DFT results

NiSi (Pnma), randomly placed Ni vacancies, 3.1 per 100 lattice sites, or 6% of the Ni sites / DFT (PBEsol) / root mean square deviation (RMSD) of atomic positions from the lattice sites: 0.08 Å / largest principal strain against the perfect crystal at equal volume (in any cell, uncertain by up to 2 points): 1.1 %
ZrSi (Cmcm), randomly placed Zr atoms on Si sites, 6.2 per 100 lattice sites, or 12% of the Si sites / DFT (PBEsol) / root mean square deviation (RMSD) of atomic positions from the lattice sites: 0.19 Å / largest principal strain against the perfect crystal at equal volume (in any cell, uncertain by up to 2 points): 2.5 %
VSi₂ (P6₂22, no. 180), randomly placed interstitial O atoms, defect-to-lattice-site ratio 3.2:100 / DFT (PBEsol) (remark: the interstitials may not be on their most stable site) / root mean square deviation (RMSD) of atomic positions from the lattice sites: 0.09 Å / largest principal strain against the perfect crystal at equal volume (in any cell, uncertain by up to 2 points): 0.5 % / mean coordination number (CN) of an interstitial with Si atoms: 2 / mean coordination number (CN) of an interstitial with V atoms: 2
TiSi₂ (Fddd, no. 70), randomly placed interstitial H atoms, defect-to-lattice-site ratio 11.9:100 / DFT (PBEsol) / root mean square deviation (RMSD) of atomic positions from the lattice sites: 0.08 Å / largest principal strain against the perfect crystal at equal volume (in any cell, uncertain by up to 2 points): 0.5 % / mean coordination number (CN) of an interstitial with Si atoms: 2 / mean coordination number (CN) of an interstitial with Ti atoms: 2
NiAl (Pm3̄m, no. 221), randomly placed Al vacancies, defect-to-lattice-site ratio 11.8:100, corresponding to 24% of the aluminum positions / DFT (PBEsol) (remark: many defects may have changed form on relaxing; not fully relaxed) / root mean square deviation (RMSD) of atomic positions from the lattice sites: 0.24 Å / largest principal strain against the perfect crystal at equal volume (in any cell, uncertain by up to 2 points): 2.4 %
Ru₂Si (Pnma, no. 62), randomly placed Ru vacancies, defect-to-lattice-site ratio 6.2:100, corresponding to 9% of the ruthenium positions / DFT (PBEsol) / root mean square deviation (RMSD) of atomic positions from the lattice sites: 0.23 Å / largest principal strain against the perfect crystal at equal volume (in any cell, uncertain by up to 2 points): 2.9 %
NbSi₂ (P6₂22, no. 180), randomly placed Si vacancies, defect-to-lattice-site ratio 3.2:100, corresponding to 5% of the silicon positions / DFT (PBEsol) / root mean square deviation (RMSD) of atomic positions from the lattice sites: 0.04 Å / largest principal strain against the perfect crystal at equal volume (in any cell, uncertain by up to 2 points): 0.1 %
Ta (Im-3m), randomly placed interstitial N atoms, 12.0 per 100 lattice sites / DFT (PBEsol) / root mean square deviation (RMSD) of atomic positions from the lattice sites: 0.22 Å / largest principal strain against the perfect crystal at equal volume (in any cell, uncertain by up to 2 points): 2.3 % / mean coordination number (CN) of an interstitial with Ta atoms: 6
Co (P6₃/mmc, no. 194), randomly placed interstitial C atoms, concentration of 3.1 per 100 lattice sites, magnetic moments initialized parallel / DFT (PBEsol) / root mean square deviation (RMSD) of atomic positions from the lattice sites: 0.05 Å / largest principal strain against the perfect crystal at equal volume (in any cell, uncertain by up to 2 points): 0.1 % / mean coordination number (CN) of an interstitial with Co atoms: 6
Ta2N (P-3m1), randomly placed Si atoms on Ta sites, 6.1 per 100 lattice sites, or 9% of the Ta sites / DFT (PBEsol) (remark: many defects may have changed form on relaxing; a cell changed shape, which a film might not allow) / root mean square deviation (RMSD) of atomic positions from the lattice sites: 0.20 Å / largest principal strain against the perfect crystal at equal volume (in any cell, uncertain by up to 2 points): 3.5 %
TaN (Fm3̄m, no. 225), randomly placed O atoms on N sites, defect-to-lattice-site ratio 5.8:100, corresponding to 12% of the nitrogen positions / DFT (PBEsol) (remark: the perfect host distorts too; part may come from the host's own distortion; many defects may have changed form on relaxing; a cell changed shape, which a film might not allow; not fully relaxed) / root mean square deviation (RMSD) of atomic positions from the lattice sites: 0.32 Å / largest principal strain against the perfect crystal at equal volume (in any cell, uncertain by up to 2 points): 14.5 %
ZrN (Fm3̄m, no. 225), randomly placed C atoms on N sites, defect-to-lattice-site ratio 2.9:100, corresponding to 6% of the nitrogen positions / DFT (PBEsol) / root mean square deviation (RMSD) of atomic positions from the lattice sites: 0.01 Å / largest principal strain against the perfect crystal at equal volume (in any cell, uncertain by up to 2 points): 0.3 %
Al₃Zr (I4/mmm, no. 139), antisite disorder, Strukturbericht D023, LRO S = 0.00 vs. 1 for complete order and 0 for random site occupancy / DFT (PBEsol) (remark: the lattice partly rebuilt itself on relaxing; a cell changed shape, which a film might not allow) / root mean square deviation (RMSD) of atomic positions from the lattice sites: 0.54 Å / largest principal strain against the perfect crystal at equal volume (in any cell, uncertain by up to 2 points): 10.8 %
Mo (Im3̄m, no. 229), randomly placed interstitial C atoms, defect-to-lattice-site ratio 6.0:100 / DFT (PBEsol) / root mean square deviation (RMSD) of atomic positions from the lattice sites: 0.16 Å / largest principal strain against the perfect crystal at equal volume (in any cell, uncertain by up to 2 points): 0.9 % / mean coordination number (CN) of an interstitial with Mo atoms: 6
TiN (Fm3̄m, no. 225), randomly placed Si atoms on Ti sites, defect-to-lattice-site ratio 2.9:100, corresponding to 6% of the titanium positions / DFT (PBEsol) / root mean square deviation (RMSD) of atomic positions from the lattice sites: 0.07 Å / largest principal strain against the perfect crystal at equal volume (in any cell, uncertain by up to 2 points): 0.2 %
CoSi₂ (Fm3̄m, no. 225), randomly placed interstitial H atoms, defect-to-lattice-site ratio 5.8:100 / DFT (PBEsol) / root mean square deviation (RMSD) of atomic positions from the lattice sites: 0.07 Å / largest principal strain against the perfect crystal at equal volume (in any cell, uncertain by up to 2 points): 0.9 % / mean coordination number (CN) of an interstitial with Si atoms: 4 / mean coordination number (CN) of an interstitial with Co atoms: 1
TaC (Fm3̄m, no. 225), randomly placed C vacancies, defect-to-lattice-site ratio 5.8:100, corresponding to 12% of the carbon positions / DFT (PBEsol) / root mean square deviation (RMSD) of atomic positions from the lattice sites: 0.04 Å / largest principal strain against the perfect crystal at equal volume (in any cell, uncertain by up to 2 points): 0.2 %
WC (P-6m2), randomly placed W vacancies, 5.9 per 100 lattice sites, or 12% of the W sites / DFT (PBEsol) (remark: some light atoms bonded to each other) / root mean square deviation (RMSD) of atomic positions from the lattice sites: 0.10 Å / largest principal strain against the perfect crystal at equal volume (in any cell, uncertain by up to 2 points): 1.2 %
Mo₃Si (Pm3̄n, no. 223), randomly placed Si vacancies, defect-to-lattice-site ratio 3.1:100, corresponding to 12% of the silicon positions / DFT (PBEsol) / root mean square deviation (RMSD) of atomic positions from the lattice sites: 0.03 Å / largest principal strain against the perfect crystal at equal volume (in any cell, uncertain by up to 2 points): 0.1 %
Pd₂Si (P6̄2m, no. 189), randomly placed Si vacancies, defect-to-lattice-site ratio 5.8:100, corresponding to 17% of the silicon positions / DFT (PBEsol) (remark: part may come from the host's own distortion; many defects may have changed form on relaxing; a cell changed shape, which a film might not allow) / root mean square deviation (RMSD) of atomic positions from the lattice sites: 0.25 Å / largest principal strain against the perfect crystal at equal volume (in any cell, uncertain by up to 2 points): 3.3 %
IrAl (Pm3̄m, no. 221), randomly placed Al atoms on Ir sites, defect-to-lattice-site ratio 2.8:100, corresponding to 6% of the iridium positions / DFT (PBEsol) / root mean square deviation (RMSD) of atomic positions from the lattice sites: 0.04 Å / largest principal strain against the perfect crystal at equal volume (in any cell, uncertain by up to 2 points): 0.3 %
MoSi₂ (I4/mmm, no. 139), randomly placed interstitial O atoms, defect-to-lattice-site ratio 5.8:100 / DFT (PBEsol) / root mean square deviation (RMSD) of atomic positions from the lattice sites: 0.13 Å / largest principal strain against the perfect crystal at equal volume (in any cell, uncertain by up to 2 points): 1.4 % / mean coordination number (CN) of an interstitial with Si atoms: 2.2 / mean coordination number (CN) of an interstitial with Mo atoms: 1.9
TaSi₂ (P6₂22, no. 180), randomly placed Ta atoms on Si sites, defect-to-lattice-site ratio 3.2:100, corresponding to 5% of the silicon positions / DFT (PBEsol) / root mean square deviation (RMSD) of atomic positions from the lattice sites: 0.06 Å / largest principal strain against the perfect crystal at equal volume (in any cell, uncertain by up to 2 points): 0.8 %
Al3Sc (Pm-3m), randomly placed interstitial H atoms, 5.8 per 100 lattice sites, begun on the site that a DFT search chose / DFT (PBEsol) (remark: the interstitials may not be on their most stable site) / root mean square deviation (RMSD) of atomic positions from the lattice sites: 0.06 Å / largest principal strain against the perfect crystal at equal volume (in any cell, uncertain by up to 2 points): 0.1 % / mean coordination number (CN) of an interstitial with Al atoms: 2.1 / mean coordination number (CN) of an interstitial with Sc atoms: 2